formula & symmetry & theory & result \\
\hline
MnInTiTe3 & P21/m & r2SCAN+rVV10 & cell volume per atom 27.2 A^3/atom \\
orthorhombic La$_{2}$Au$_{3}$Sb & Fmmm & r²SCAN & number of 5s electrons per antimony atom in filled states 1.6; barycentre of the filled part of the Sb 5s band referenced to the Fermi energy -9.79 eV; number of 5p electrons per antimony atom in filled states 3.8; barycentre of the filled part of the Sb 5p band referenced to the Fermi energy -2.96 eV \\
KHgNiCl6 & C2 & HSE06 & calculated direct band gap 0.66 eV; calculated E$_{g}$^SOC 0.56 eV \\
tetragonal BaMgCuGe$_{2}$ & I-4m2 & r²SCAN & plasma frequency 4.02 eV; root-mean-square Fermi velocity 6.98 ×10⁵ m/s; resistivity–mean free path product (ρλ) 21.7 ×10⁻¹⁶ Ω m²; ħω_p,min 3.62 eV; highest plasma frequency ω$_{p}$ in any direction 4.20 eV; ρ × λ (best axis) 20.6 ×10⁻¹⁶ Ω m² \\
orthorhombic Ba$_{2}$MgAg & Cmcm & r²SCAN & Ba 5d partial density of states at the Fermi level per eV per Ba atom 1.42; Ag 4d partial density of states at the Fermi level per eV per Ag atom 0.040 \\
monoclinic AgGa$_{4}$Al$_{3}$ & C2/m & r²SCAN & width of the hyperbolic frequency range 0.00 eV; avg. Im ε$_{inter}$ for λ from 800 to 2500 nm 87 \\
monoclinic C$_{2}$H$_{8}$BiGeNS$_{4}$ & P2$_{1}$ & r2SCAN+rVV10 & conduction-band mass along the layers 0.90 m_0; electron density-of-states effective mass 2.1 m_0; CB effective density of states at 300 K 7.5e+19 cm^-3; splitting between the lowest and second-lowest conduction bands 0.67 eV; hole effective mass m$_{h}$* 2.3 m_0; in-plane m$_{h}$* 1.6 m_0 \\
monoclinic BiSn$_{3}$S$_{6}$ & P2$_{1}$/m & r2SCAN+rVV10 & elastic tensor component C$_{11}$ 46.0 GPa; elastic tensor component C$_{12}$ 29.5 GPa; elastic tensor component C$_{13}$ 26.1 GPa; elastic tensor component C$_{22}$ 101 GPa; elastic tensor component C$_{23}$ 19.0 GPa; elastic tensor component C$_{33}$ 37.4 GPa \\
triclinic Pt$_{4}$Ag$_{2}$Au$_{5}$ & P-1 & r²SCAN & cell volume per atom 16.6 A^3/atom \\
AlNaK$_2$Sb$_2$ & #72 & r2SCAN+rVV10 & V$_{zz}$(Sb) -15.7 ×10²¹ V/m²; quadrupole asymmetry parameter for antimony 0.12; modulus of the antimony nuclear quadrupole coupling e²Qq/h 207 MHz; highest Sb NQR frequency 61.8 MHz \\
orthorhombic Rb$_{2}$Pt$_{3}$PuS$_{6}$ & Fmmm & r2SCAN+rVV10 & calculated bandgap energy 0.94 eV \\
PdLaBa$_2$O$_6$ & #225 & r²SCAN & bare conduction-electron plasma energy E$_{p}$ 1.35 eV; lowest plasmon excitation energy 22.45 eV; percentage of solar radiation absorbed by an opaque slab 82 %; light transmittance τ$_{v}$ of a 10 nm layer 90 %; avg. Im ε$_{inter}$ for λ from 800 to 2500 nm 1.8 \\
orthorhombic Y$_{3}$Rh$_{4}$Si$_{4}$ & Immm & r²SCAN & ε$_{1}$ at 633 nm -5.8; imaginary relative permittivity (2nk) at 633 nm 14 \\
Nd(OH)3 & P63/m & r²SCAN & cell volume per atom 9.6 A^3/atom \\
cubic Mg$_{6}$MnS$_{8}$ & Fm-3m & r²SCAN & ΔE$_{f}$ -1.48 eV atom⁻¹ \\
K2NaRhH6 & P-3m1 & HSE06 & calculated direct band gap 4.47 eV; calculated E$_{g}$^SOC 4.33 eV; calculated smallest direct gap including spin–orbit coupling (SOC) 4.36 eV \\
orthorhombic Sc$_{2}$Ga$_{3}$ & Cmcm & r²SCAN & net magnetization 0.065 T; DOS spin polarization at E$_{F}$ 20 % \\
C6H18FeHgN4S5Sb2 & P-1 & r2SCAN+rVV10 & magnitude of m$_{s}$(Fe) with SOC 3.30 μB \\
monoclinic CsNaIn$_{2}$I$_{4}$ & P2/m & r2SCAN+rVV10 & modulus of the sodium nuclear quadrupole coupling e²Qq/h 0.364 MHz; highest Na NQR frequency 0.195 MHz \\
LaPTe & Pnma & r2SCAN+rVV10 shifted to the HSE06 gap & calculated excess of the optical onset over the energy gap 0.28 eV; lowest photon energy with direct absorption coefficient α$_{dir}$ ≥ 10 μm⁻¹ 1.72 eV; coefficient of direct absorption for 589 nm light 14 per μm; ideal solar cell efficiency η (thickness L = 0.5 μm, direct absorption) 23.7 % \\
monoclinic PdPt$_{3}$Si$_{4}$ & Pm & r²SCAN & reflectance at 450 nm 46 %; reflectance at 550 nm 42 %; reflectance at 633 nm 42 %; reflectance at 650 nm 42 % \\
hexagonal SmNiP & P6$_{3}$/mmc & r²SCAN & number of 5d electrons per samarium atom in filled states 2.2; barycentre of the filled part of the Sm 5d band referenced to the Fermi energy -2.84 eV; number of 3d electrons per nickel atom in filled states 8.9; barycentre of the filled part of the Ni 3d band referenced to the Fermi energy -1.97 eV; number of 3p electrons per phosphorus atom in filled states 3.9; barycentre of the filled part of the P 3p band referenced to the Fermi energy -3.76 eV \\
orthorhombic Sr$_{2}$Au & Pnma & r²SCAN & ε$_{1}$ at 633 nm -9.3; imaginary relative permittivity (2nk) at 633 nm 12 \\
MgHfAu2 & Fm-3m & r²SCAN & ε$_{1}$ at 633 nm -5.1; imaginary relative permittivity (2nk) at 633 nm 8.1 \\
C26H36Cd2N2Se6 & P-1 & r2SCAN+rVV10 & cell volume per atom 11.4 A^3/atom \\
Rb3TlIn2O6 & C2/m & r²SCAN & ⟨V$_{Bader}$⟩(Rb) 21.6 Å3; ⟨V$_{Bader}$⟩(Tl) 16.5 Å3; ⟨V$_{Bader}$⟩(In) 12.5 Å3; ⟨V$_{Bader}$⟩(O) 14.2 Å3 \\
monoclinic Cs$_{2}$Rb$_{2}$RuO$_{4}$ & C2/m & r²SCAN & shortest Ru–O distance 1.90 Å; shortest Rb–O distance 2.74 Å; shortest Cs–O distance 2.99 Å \\
hexagonal NaPt$_{3}$B & P6/mmm & r²SCAN & B$_{0}$ 173 GPa \\
hexagonal TaZn$_{2}$ & P6$_{3}$/mmc & r²SCAN & Zn–Zn nearest-neighbor distance 2.42 Å; shortest Ta–Zn distance 2.90 Å \\
tetragonal RuRh$_{3}$Ga$_{4}$ & P4/mmm & r²SCAN & worst-axis ρ$_{0λ}$ 19.8 ×10⁻¹⁶ Ω m² \\
trigonal Cr$_{3}$Se$_{4}$ & P-3m1 & HSE06 & calculated spin-resolved band gap (one channel) 1.95 eV \\
hexagonal Y$_{2}$CTe & P6$_{3}$/mmc & r²SCAN & Y 4d partial density of states at the Fermi level per eV per Y atom 0.11; C 2p partial density of states at the Fermi level per eV per C atom 0.034; Te 5s partial density of states at the Fermi level per eV per Te atom 0.00; Te 5p partial density of states at the Fermi level per eV per Te atom 0.086 \\